Simulation summary

| Crystal | System | Method | Remark | Result |
|---|---|---|---|---|
| non-crystalline In–Ga–Zn oxide with [In]:[Ga]:[Zn] = 1:4:1 | O atom (bonded to 2 In and 1 Ga; 3.18 Å from the defect) at interstitial H (charge -1; as H on metal; nearest metals Ga at 1.6 Å, Ga at 2.9 Å, Ga at 3.1 Å, In at 3.2 Å and In at 3.2 Å) | HSE06 on r²SCAN geometries | such values missed their lab check; a learned potential made the glass; usually not the lowest form at this charge; includes a lasting rearrangement of the glass | nuclear quadrupole coupling constant C_Q of ¹⁷O 4.55 MHz |
| (Y, Ta) co-doped monoclinic Hf0.5Zr0.5O2 (P21/c) with 12.5% Y and 12.5% Ta on the cation sites | zero stress, one Hf12Zr12Y4Ta4O64 special quasirandom structure (SQS) | LDA | - | average low-frequency dielectric constant at constant strain 19.2; smallest principal static relative permittivity, strain-clamped 15.5; intermediate principal component of the static permittivity tensor (clamped) 20.0; highest principal static k value at fixed strain 22.0 |